{"compound": "VAl3", "space_group": "I4/mmm", "system": "(001) surface, D022 structure, 16.5 Å slab, relaxed in the 1×1 cell, cut between atomic planes 2.06 Å apart, with Al outermost on one side and V and Al on the other, on the side cut with V and Al outermost, for the outermost Al atom", "method": "r2SCAN meta-GGA", "remark": "r2SCAN probably overstates the clean faces' magnetism", "vertical shift from the bulk lattice site (positive towards the vacuum) [Å]": 0.15, "magnitude of the lateral shift from the unrelaxed bulk position [Å]": 0.00, "Bader effective charge Q [e]": -0.08, "nearest Al–V separation [Å]": 2.656, "magnetic moment on the atom [μB]": 0.06}